At the r2SCAN meta-GGA level, amorphous In-Ga-Zn oxide (In:Ga:Zn = 1:4:1) (defect-free) (remark: such values missed their lab check; a learned potential made the glass) shows a mean size of the quadrupole coupling C_Q of ¹⁷O (mean over 8 quenched samples) of 4.56 MHz, a mean size of the quadrupole coupling C_Q of ¹⁷O (lowest of 8 quenched samples) of 4.30 MHz, a mean size of the quadrupole coupling C_Q of ¹⁷O (highest of 8 quenched samples) of 4.87 MHz, a scatter (1σ) of the mean size of the quadrupole coupling C_Q of ¹⁷O (over 8 quenched samples) of 0.18 MHz, a mean size of the quadrupole coupling C_Q of ⁶⁷Zn (mean over 8 quenched samples) of 23.1 MHz and a mean size of the quadrupole coupling C_Q of ⁶⁷Zn (lowest of 8 quenched samples) of 18.5 MHz. At the HSE06 on r2SCAN geometries level, the 102 O atoms in a-InZnO (In:Zn = 5:1) (defect-free, quenched sample 3) (remark: such values missed their lab check; a learned potential made the glass) shows a mean size of the quadrupole coupling C_Q of ¹⁷O (over all) of 3.02 MHz, a mean size of the quadrupole coupling C_Q of ¹⁷O (over the 27 bonded to 3 metals) of 4.55 MHz and a mean size of the quadrupole coupling C_Q of ¹⁷O (over the 73 bonded to 4 metals) of 2.47 MHz. At the r2SCAN meta-GGA level, the 102 O atoms in amorphous In-Ga-Zn oxide (In:Ga:Zn = 3:2:1) (defect-free, quenched sample 3) (remark: such values missed their lab check; a learned potential made the glass) shows a mean size of the quadrupole coupling C_Q of ¹⁷O (over all) of 3.64 MHz, a mean size of the quadrupole coupling C_Q of ¹⁷O (over the 49 bonded to 3 metals) of 4.68 MHz and a mean size of the quadrupole coupling C_Q of ¹⁷O (over the 52 bonded to 4 metals) of 2.69 MHz. At the r2SCAN meta-GGA level, the 90 O atoms in a-InGaZnO (In:Ga:Zn = 1:1:2) (defect-free, quenched sample 8) (remark: such values missed their lab check; a learned potential made the glass) shows a mean size of the quadrupole coupling C_Q of ¹⁷O (over all) of 3.49 MHz, a mean size of the quadrupole coupling C_Q of ¹⁷O (over the 39 bonded to 3 metals) of 4.59 MHz and a mean size of the quadrupole coupling C_Q of ¹⁷O (over the 51 bonded to 4 metals) of 2.65 MHz. According to r2SCAN meta-GGA, amorphous In2O3 (defect-free) (remark: such values missed their lab check; a learned potential made the glass) has a mean size of the quadrupole coupling C_Q of ¹⁷O (mean over 7 quenched samples) of 3.08 MHz, a mean size of the quadrupole coupling C_Q of ¹⁷O (lowest of 7 quenched samples) of 2.92 MHz, a mean size of the quadrupole coupling C_Q of ¹⁷O (highest of 7 quenched samples) of 3.32 MHz and a scatter (1σ) of the mean size of the quadrupole coupling C_Q of ¹⁷O (over 7 quenched samples) of 0.14 MHz. According to r2SCAN meta-GGA, the 84 O atoms in a-GaZnO (Ga:Zn = 1:2) (defect-free, quenched sample 5) (remark: such values missed their lab check; a learned potential made the glass) has a mean size of the quadrupole coupling C_Q of ¹⁷O (over all) of 3.62 MHz, a mean size of the quadrupole coupling C_Q of ¹⁷O (over the 43 bonded to 3 metals) of 4.71 MHz and a mean size of the quadrupole coupling C_Q of ¹⁷O (over the 40 bonded to 4 metals) of 2.52 MHz.